Calculated properties

At the LDA+SOC level, ordered ZrTa0.5Nb0.5N2 in P-6m2 (+1.5% equibiaxial strain in (11-20), other strain components zero) shows a D(E) averaged from about 0.2 eV below to about 0.2 eV above EF of 0.392 states/eV per atom.
According to PBE, Ti3CN2 in P-3m1 (biaxial ε∥ = +1%, (0001) plane) has a D(E) averaged from about 0.2 eV below to about 0.2 eV above EF of 0.400 states/eV per atom, a strain energy Es of 3.382 meV per atom and a mean biaxial stress (tension positive) of 5.548 GPa.
At the SCAN level, fluorite-type CuAl2 (starting from the Fm-3m structure) shows a D(E) averaged from about 0.2 eV below to about 0.2 eV above EF of 0.269 states/eV per atom and a mean magnitude of the group velocity on the Fermi surface of 11.86 10⁵ m/s.
According to LDA, the nickel gallium silicide Ni6GaSi2 in P-62m has a D(E) averaged from about 0.2 eV below to about 0.2 eV above EF of 0.558 states/eV per atom.